DFT results

According to PBE, PbCl₂ [Fm3̄m, No. 225] (-1.5% uniaxial strain parallel to [110]) has an E(ε) − E(0) of 0.524 meV per atom and a uniaxial stress (+ tensile, − compressive) of -0.344 GPa.
At the PET-OMat-S (machine-learned potential) level, SiGe [Pmm2, No. 25] (ε_biax = +2.4% in the (001) plane, all other strains zero) shows an E(ε) − E(0) of 12.55 meV per atom and a mean in-plane normal stress in the tension-positive convention of 3.663 GPa.
At the SevenNet-0+D3(BJ) (machine-learned potential) level, Sc₂ZnSiO₆ [P2₁/c, No. 14] (strained +0.75% in shear between [100] and [010]) shows an E(ε) − E(0) of 0.138 meV per atom and a shear stress τ of 0.575 GPa.
At the AM05 level, In5GaAs6 [Cm] (+2.4% biaxial strain in the (001) plane) shows an E(ε) − E(0) of 11.13 meV per atom and a mean in-plane normal stress in the tension-positive convention of 2.585 GPa.
At the PET-OMat-S (machine-learned potential) level, B-phase VO₂ (ε_biax = +1.6% in the (001) plane) shows an E(ε) − E(0) of 1.537 meV per atom and a mean in-plane normal stress in the tension-positive convention of 1.765 GPa.
According to PBEsol, ZnSnAsSb [R3m, No. 160] (+1% uniaxial strain parallel to [11̄00]) has an E(ε) − E(0) of 0.620 meV per atom and a uniaxial stress (+ tensile, − compressive) of 0.725 GPa.
According to LDA, α-Si₃N₄ (ε_biax = +3% in the (0001) plane) has an E(ε) − E(0) of 27.50 meV per atom and a mean in-plane normal stress in the tension-positive convention of 13.75 GPa.
According to PET-MAD-S 1.6 (machine-learned potential), SnGe₃Te₄ [C2/m, No. 12] (-1.6% uniaxial strain parallel to [001]) has an E(ε) − E(0) of 1.141 meV per atom and a uniaxial stress (+ tensile, − compressive) of -0.825 GPa.
At the SevenNet-0+D3(BJ) (machine-learned potential) level, CaCO₃ [Pnma, No. 62] (ε_biax = +2.4% in the (001) plane, all other strains zero) shows an E(ε) − E(0) of 7.493 meV per atom and a mean in-plane normal stress in the tension-positive convention of 3.782 GPa.
At the PET-OMat-S+D3(BJ) (machine-learned potential) level, BrF3 [Cmc21] (+3% uniaxial strain along [001]) (remark: doubtful: it relaxed to a cell whose proportions differ from the given one's by over 8%) shows an E(ε) − E(0) of 0.989 meV per atom and a uniaxial stress (+ tensile, − compressive) of 0.713 GPa.
According to PBEsol, NaLaTi2O6 [I-42m] (-1.2% biaxial strain in the (100) plane) has an E(ε) − E(0) of 3.924 meV per atom and a mean in-plane normal stress in the tension-positive convention of -4.681 GPa.
At the MACE-MPA-0 (machine-learned potential) level, CuAlC2O6 [R-3] (-0.75% biaxial strain in the (0001) plane) shows an E(ε) − E(0) of 0.901 meV per atom and a mean in-plane normal stress in the tension-positive convention of -1.998 GPa.